First-principles data

Task: estimate the PBEsol on r2SCAN geometries result for Co on V's site in V2N in P-31m (rich limits set by the pure elements or spontaneous vacancies, ignoring other compounds) (remark: not checked against measurements).
Answer: Co impurity formation energy in the V-rich limit, referenced to bulk Co 1.95 eV and Co impurity formation energy in the N-rich limit, referenced to bulk Co 0.26 eV

Task: estimate the r2SCAN+rVV10 on rescaled r2SCAN geometries result for C at a vacancy trap on the Al sublattice of nickel monoaluminide in #221 (C next to 5 Ni and 1 Al, host Ni displaced off the lattice sites, including the vacancy's formation, C taken from diamond, removed Al referred to the pure element) (remark: not checked against measurements).
Answer: energy of solution ΔE_sol (ZPE not included) 4.17 eV

Task: estimate the PBEsol on r2SCAN geometries result for Cu on N's site in VN in P-6m2 (remark: not checked against measurements).
Answer: defect formation energy of dissolved Cu, chemical potentials set by bulk Cu and N2 8.86 eV

Task: estimate the r2SCAN+rVV10 on r2SCAN geometries result for an extra K atom in amorphous SiO2 with one OH group to six Si (charge +1, Fermi level at mid-gap, mean over cells' lowest sites) (remark: not checked against measurements; the glass is a bond-switching model).
Answer: solution energy referenced to bulk K -2.92 eV and solution energy relative to a free K atom -3.84 eV

Task: estimate the PBE0-D3(BJ) on r2SCAN+rVV10 geometries result for one H2 molecule in vitreous ZrO2 (most stable location in one simulation box, center-to-nearest-atom distance in undisturbed glass: 2.15 Å, shortest contact: H···O 1.98 Å) (remark: not checked against measurements; a learned potential made the glass; for the intact gas, which may also react with the glass).
Answer: solution energy (relative to the free gas, negative if bound) 0.28 eV

Q: What does RPBE on r2SCAN geometries give for a nickel dopant on a tantalum site in tantalum disilicide in #180 (remark: not checked against measurements)?
A: The defect formation energy of dissolved Ni, chemical potentials fixed by bulk Ni and bulk Ta is 2.08 eV.

Task: estimate the r2SCAN result for an extra La atom in amorphous silicon oxycarbide with 9% C and no H (charge +3, Fermi level at mid-gap, mean over cells' lowest sites) (remark: not checked against measurements; the glass is a bond-switching model).
Answer: solution energy referenced to bulk La -0.33 eV and solution energy relative to a free La atom -4.26 eV

Q: What does PBE0-D3(BJ) on r2SCAN+rVV10 geometries give for one CO molecule in porous low-k organosilicate glass (SiCOH) with two methyl groups per three Si atoms (simulated as Si27C18O45H54) (most stable location in one simulation box, center-to-nearest-atom distance in undisturbed glass: 2.96 Å, shortest contact: O···H 2.93 Å) (remark: not checked against measurements; the glass is a bond-switching model)?
A: The solution energy (relative to the free gas, negative if bound) is -0.22 eV.

Task: estimate the PBEsol on r2SCAN geometries result for an extra Cu atom in amorphous SiOₓ with x = 1.75 (charge +2, Fermi level at mid-gap, mean over cells' lowest sites) (remark: not checked against measurements; the glass is a bond-switching model; charge or spin leaves the guest in some cells).
Answer: solution energy referenced to bulk Cu 5.80 eV and solution energy relative to a free Cu atom 1.73 eV

Task: estimate the RPBE on rescaled r2SCAN geometries result for F at a vacancy trap on the N sublattice of tungsten mononitride in #221 (F coordination: 4 W + 8 N, vacancy E_f included, F ref.: HF with H2 evolved, N ref.: pure element) (remark: not checked against measurements).
Answer: energy of solution ΔE_sol (ZPE not included) 1.47 eV and solution energy with zero-point vibrational energy (ZPVE) evaluated at the r2SCAN level 1.42 eV

Task: estimate the PBEsol on r2SCAN geometries result for an interstitial In atom in normal-density a-SiO2 generated by bond switching (q = +2, E_F = E_g/2 above the VBM, average of the lowest-energy sites of all cells) (remark: not checked against measurements; the glass is a bond-switching model).
Answer: solution energy referenced to bulk In 3.83 eV and solution energy relative to a free In atom 1.11 eV

Task: estimate the r2SCAN on r2SCAN+rVV10 geometries result for one H2O molecule in Si40C44H60 model of a-SiC:H at 42 at% H (lowest-energy site in one cell, centered 2.37 Å from the nearest atom of the pristine glass, shortest H–H contact 1.56 Å) (remark: not checked against measurements; the glass is a bond-switching model).
Answer: solution energy (relative to the free gas, negative if bound) -0.29 eV